Simulation summary

## SmMn2Sn2 (I4/mmm)
r2SCAN results
remark: not the ground state
V/N: 24.1 Å³/atom